DFT results

- AlBr* on Al-terminated Al3Ta(110): rev-vdW-DF2 (remark: this method missed its lab check on binding energies; the surface itself rearranges; some starts fell apart, so it may be short-lived) harmonic free energy of adsorption at 10 Pa (200 °C) -0.34 eV, harmonic free energy of adsorption at 10 Pa (300 °C) -0.09 eV, harmonic free energy of adsorption at 10 Pa (400 °C) 0.15 eV
- atomic O on the Al-terminated γ-TiAl(110) surface, indices of the four-atom cell, 1.5 O atoms/nm², most stable site: rev-vdW-DF2 largest displacement of a host atom 0.13 Å, strain energy of the host lattice 0.16 eV
- cyclo[CH2CH2CH2CH2CH2]* → cyclo[CH2CH2CH2CH2CH]* + H* on Al-terminated θ-CuAl2(001): r²SCAN+rVV10//rev-vdW-DF2 (remark: the same calculation in rev-vdW-DF2 missed its lab check) activation barrier from the adsorbed reactant 1.23 eV, energy of the transition state relative to the gas-phase reactant 0.85 eV
- zinc-blende SiGe (space group F-43m), interstitial Ga, an ordered alloy, in the lowest form on its migration path: PBEsol (remark: not checked against measurements) relaxation volume (charge +1, Fermi level at the valence band top) 17.6 Å³, relaxation volume (charge +1, Fermi level at the conduction band bottom) 14.4 Å³
- baddeleyite (ZrO2), Co_Zr center: HSE06 (remark: the carriers may be the host's own; a charge may not be stable; a further charge may be stable; this method missed its lab check) highest stable charge 3 e
- bare monoclinic HfO2(001), ordered monolayer of the phosphonic acid C12H11O3P (R-PO(OH)2 → RPO3H* + H*, R = biphenyl-4-yl, H* on a surface anion), 3.79 molecules per nm², 2 per cell: rev-vdW-DF2 (remark: not checked against measurements; includes a rearrangement of the surface) reaction energy per molecule (from the uncoated surface and the gas, negative if favourable) -4.04 eV, reaction energy per area (from the uncoated surface and the gas, negative if favourable) -15.3 eV/nm²
- first intermediate in the aqueous cleavage of the Si-N bond of Si(NH2)2(OH)-NHSiH3 (a cluster model of silicon nitride) by acetic acid, 3 further explicit waters, etchant at 1 mol/L, associative path; at this point: adduct: B3LYP-D4/C-PCM Si-N distance (bond to the leaving group) 1.730 Å
- the gas-phase reaction [Ga(NH2)]2 → 2 Ga(NH2): r²SCAN-D4//PBE0-D3(BJ) (remark: not checked against measurements) dissociation enthalpy at 298 K 91.6 kJ/mol
- amorphous WO3 with 4.1 OH/nm² (model of the native oxide on W), tetrakis(tert-butoxo)hafnium adsorbed, 1.46 nm² surface unit cell, gas-phase pressure of 10 Pa: transition-state theory on ωB97M-V//r²SCAN+rVV10 (remark: not checked against measurements; one patch of a glass that a learned potential made) log10 of the equilibrium fractional coverage by the intact molecule, ignoring reactions (250 °C) -2.9
- polar orthorhombic (Pca2_1) Hf0.5Zr0.5O2, Ge on 6.25% of cation sites, uncompensated O vacancies on 1.56% of O sites, stress-free, single Hf15Zr15Ge2O63 special quasirandom structure, collective polarization reversal through the Pbcm intermediate with oxygen crossing the cation planes: PBEsol (remark: the same calculation in r2SCAN+rVV10 missed its lab check; real films switch at far lower fields) intrinsic coercive field from the path's steepest slope (forward) 14.6 MV/cm, intrinsic coercive field from the path's steepest slope (backward) 14.4 MV/cm
- CH3C(O)CHCHC(CC)CC* + O* → CH2C(O)CHCHC(CC)CC* + OH* step on the (10-11) surface of Ru: rev-vdW-DF2 (remark: not checked against measurements) reaction energy (each species adsorbed separately) 0.08 eV
- fluorine substituting for oxygen in amorphous indium zinc oxide with In:Zn = 1:2, in place of an O atom that was bonded to two Zn (1.95, 2.03 Å) and two In (2.12, 2.51 Å): DD-PBE0 (remark: a learned potential made the glass; not checked against measurements; one site in one model) reaction energy of filling the O vacancy (negative if favourable) (from ½F2, charge 0 when empty and +1 when filled, Fermi level at the conduction band minimum) -4.25 eV, reaction energy of filling the O vacancy (negative if favourable) (from ½F2, charge +2 when empty and +1 when filled, Fermi level at the conduction band minimum) -4.53 eV